First-principles data

At the DFT-r2SCAN level, Zr3WN6 (space group Cmc21) (at 300 K) shows a frequency at which the normalised accumulated lattice thermal conductivity reaches 50% of 65 cm-1 and a frequency at which the normalised accumulated lattice thermal conductivity reaches 90% of 158 cm-1.

At the DFT-r2SCAN level, Si (space group C2/m) (at 600 K) shows a frequency at which the normalised accumulated lattice thermal conductivity reaches 50% of 90 cm-1 and a frequency at which the normalised accumulated lattice thermal conductivity reaches 90% of 207 cm-1.

According to r2SCAN+rVV10, hexagonal Ge2Sb2Te5 (space group P-3m1) (at 300 K) has a frequency at which the normalised accumulated lattice thermal conductivity reaches 50% of 45 cm-1 and a frequency at which the normalised accumulated lattice thermal conductivity reaches 90% of 88 cm-1.

At the DFT-r2SCAN level, Ba4PdTi2O10 (space group Cmce) (at 600 K) shows a frequency at which the normalised accumulated lattice thermal conductivity reaches 50% of 65 cm-1 and a frequency at which the normalised accumulated lattice thermal conductivity reaches 90% of 444 cm-1.